Computed values

* BeCdP4Si2 (space group I-4): DFT-PBEsol long-wavelength refractive index (mean over directions) 3.278
* InAl4P5 (space group I-4): DFT-PBEsol long-wavelength refractive index (mean over directions) 2.965
* GeHfO4 (space group I41/amd): DFT-PBEsol long-wavelength refractive index (mean over directions) 2.086, birefringence (extraordinary less ordinary index) 0.125
* CdClLiSe (space group R3m): DFT-PBEsol long-wavelength refractive index (mean over directions) 2.162
* Al2MgTe4 (space group I-4): DFT-PBEsol long-wavelength refractive index (mean over directions) 2.725, birefringence (extraordinary less ordinary index) 0.043
* C2SiTi (space group R3m): DFT-PBEsol long-wavelength refractive index (mean over directions) 3.645
* AsCa2Rb2Sb (space group P4mm): DFT-PBEsol long-wavelength refractive index (mean over directions) 2.481